Formula	System	Theory	Remark	Quadrupole coupling C_Q of ¹⁷O [MHz]	Field-gradient asymmetry η
amorphous InGaZnO4	O atom (bonded to 1 In and 2 Zn at 1.89 to 2.05 Å), defect-free, quenched sample 1	r²SCAN	such values missed their lab check; a learned potential made the glass; the sign means little, as η is near 1	-5.34	0.97